Computed values

Q: What does harmonic transition-state theory on r2SCAN+rVV10//rev-vdW-DF2 give for the reaction Mo((CH3)3CN)2(N(CH3)2)2* → Mo((CH3)3CN)2(N(CH3)2)* + N(CH3)2* on Mo/N-terminated β-Mo2N(001) (remark: the same calculation in rev-vdW-DF2 missed its lab check on barriers; the program warned about an electronic state)?
A: The log10 of the rate constant of the forward reaction in s⁻¹ at 200 °C is 5.4, the log10 of the rate constant of the forward reaction in s⁻¹ at 300 °C is 6.8, the log10 of the rate constant of the forward reaction in s⁻¹ at 400 °C is 7.9, the log₁₀(k_−1/s⁻¹), reverse step, per site with θ = 1 for each reacting adsorbate, T = 300 °C is 4.8 and the log₁₀ of the surface reaction probability per collision from the gas phase at 300 °C is 0.0.

Task: estimate the harmonic transition-state theory on r2SCAN+rVV10//rev-vdW-DF2 result for the reaction cyclo[CCHCHCHCHCH]* + O* → cyclo[CCCHCHCHCH]* + OH* on Rh(111) (remark: the same calculation in rev-vdW-DF2 missed its lab check on barriers; the slab's lower magnetic state isn't used).
Answer: log10 k_fwd (s⁻¹ per site, unit coverages) at 200 °C -2.8, log10 k_fwd (s⁻¹ per site, unit coverages) at 300 °C 0.0, log10 k_fwd (s⁻¹ per site, unit coverages) at 400 °C 2.0 and log₁₀(k_−1/s⁻¹), reverse step, per site with θ = 1 for each reacting adsorbate, T = 300 °C 5.1

Q: What does harmonic transition-state theory on RPBE//rev-vdW-DF2 give for the bond-breaking step that turns adsorbed SiHI₃ into adsorbed SiHI₂ plus iodine adatom on Ni/Si-terminated NiSi(111) (remark: the saddle is mainly another motion than the bond's breaking; further bonds break past the saddle; the reactant is unbound in this method, so this means little)?
A: The log10 of the rate constant of the forward reaction in s⁻¹ at 200 °C is 10.6, the log10 of the rate constant of the forward reaction in s⁻¹ at 300 °C is 11.0 and the log10 of the rate constant of the forward reaction in s⁻¹ at 400 °C is 11.2.

Q: What does harmonic transition-state theory on rev-vdW-DF2 give for CHC(C)O* → CC(C)O* + H* on Mo(321) (remark: this method missed its lab check on barriers)?
A: The log10 of the rate constant of the forward reaction in s⁻¹ at 200 °C is 4.7, the log10 of the rate constant of the forward reaction in s⁻¹ at 300 °C is 6.2, the log10 of the rate constant of the forward reaction in s⁻¹ at 400 °C is 7.2 and the log₁₀(k_−1/s⁻¹), reverse step, per site with θ = 1 for each reacting adsorbate, T = 300 °C is 4.8.